DFT results

formula, symmetry, functional, mean electron mass [m_e]
Tl3Dy2SbTe6, C2/m, r2SCAN+rVV10, 0.21
RbNa3S2, C2/m, r2SCAN+rVV10, 0.36